We ran HSE06 on Sn-site Y (YSn) in tetragonal rutile SnO₂ (charge 0, spin 1/2, about Cs symmetry, nucleus: Sn with 6 O at 2.06 to 2.08 Å, 4.74 Å from the atom with the most spin, mean of 2 alike) (remark: the isotropic part lacks core polarization) and found that its isotropic ¹¹⁹Sn hyperfine coupling constant A_iso is 19.2 MHz and its axial component b of the tin-119 hyperfine tensor (A∥ = A_iso + 2b) is -0.94 MHz.